## ZrTiNSe (No. 160), fixed ZrTiCSe cell
AM05 results
theoretical band gap: 0.00 eV

## Y$_{2}$CBr$_{2}$ (No. 166), +3.6% [11-20]/[0001] shear strain
HSE06+D3 results
theoretical minimum direct energy gap: 1.700 eV
strain energy: 0.385 meV per atom
shear stress component: 0.164 GPa

## ZrTe$_{2}$S$_{6}$ (No. 12), -3% equibiaxial strain in (001), other strain components zero
PET-OMat-S+D3(BJ) (machine-learned potential) results
remark: without LO-TO splitting
highest Γ-point phonon frequency: 320 cm^-1

## GaAlSTeSe (No. 1)
r2SCAN results
crystal density: 4.154 g/cc
mean nearest-neighbour distance: 2.340 Å
lattice parameter a: 6.801 Å
lattice parameter b: 6.837 Å
lattice constant c: 6.918 Å
average distance d$_{avg}$ from Se to the 3 nearest atoms: 2.463 Å